First-principles data

interstitial F in the subsurface of Al/Co-terminated CoAl(110), most favorable subsurface site in the 2.15–4.3 Å depth range for the most weakly adsorbed atom at a coverage of 4.4 F atoms per nm² (3 per supercell), the rest left on the surface
functional: rev-vdW-DF2
remark: metastable, as a structure with a displaced host atom lies over 1 eV lower
lowest of the three vibrational frequencies of F (host atoms fixed): 206 cm⁻¹
second lowest of the three F normal-mode frequencies in a rigid host: 239 cm⁻¹
highest of three vibrational eigenfrequencies with only the F atom free to move: 550 cm⁻¹

atomic F adsorbate on the Ti$_{5}$Si$_{3}$ (0001) facet terminated by both Si and Ti, 5 F* per cell, areal density 10.4 nm⁻², weakest-binding F at its minimum-energy site, other F* staying adsorbed
functional: rev-vdW-DF2
remark: metastable, as a structure with one of the layer's atoms under the surface lies lower
lowest of the three vibrational frequencies of F (host atoms fixed): 155 cm⁻¹
second lowest of the three F normal-mode frequencies in a rigid host: 240 cm⁻¹
highest of three vibrational eigenfrequencies with only the F atom free to move: 526 cm⁻¹

C49-TiSi$_{2}$(021), Si termination, with F in a subsurface interstitial site, axes a < c < b, the most weakly bound atom of an adsorbed layer of 4.9 F atoms/nm² (4 per cell), with the others left on the surface, most stable site up to 2.37 Å deep
functional: rev-vdW-DF2
remark: the real surface would probably be partly covered by its own adatoms; metastable, as a structure with a displaced host atom lies over 1 eV lower
lowest of the three vibrational frequencies of F (host atoms fixed): 203 cm⁻¹
second lowest of the three F normal-mode frequencies in a rigid host: 236 cm⁻¹
highest of three vibrational eigenfrequencies with only the F atom free to move: 470 cm⁻¹